DFT results

Calculations on *SiHN(C(CH3)(NCH3))(CH3) → *Me-amd + *SiH over Ru(0001) (Me-amd: N,N'-dimethylacetamidinate) with harmonic transition-state theory on optB88-vdW//rev-vdW-DF2 (remark: the same calculation in rev-vdW-DF2 missed its lab check on barriers) yield a log10 of the forward rate constant in s⁻¹ (200 °C) of 10.9, a log10 of the forward rate constant in s⁻¹ (300 °C) of 11.4, a log10 of the forward rate constant in s⁻¹ (400 °C) of 11.8 and a log10 of the backward rate constant in s⁻¹ (300 °C, per site at unit coverages) of 8.6. Calculations on the reaction AlHI* → AlH* + I* on Mo(110) with harmonic transition-state theory on optB88-vdW//rev-vdW-DF2 (remark: the same calculation in rev-vdW-DF2 missed its lab check on barriers; an adsorbate has partly split) yield a log10 of the forward rate constant in s⁻¹ (200 °C) of 12.2, a log10 of the forward rate constant in s⁻¹ (300 °C) of 12.2 and a log10 of the forward rate constant in s⁻¹ (400 °C) of 12.2.